PBEsol on HSE06 geometries run on baddeleyite (zirconia), nearest-neighbor Y_Zr–La_Zr pair, charge -1, spin 1/2, about C1 symmetry, nucleus: Zr with 7 O at 2.02 to 2.37 Å, 2.08 Å from the atom with the most spin (remark: this charge is never the stable one; the isotropic part lacks core polarization) finished: axial ⁹¹Zr hyperfine coupling b (A∥ = a + 2b) = -1.41 MHz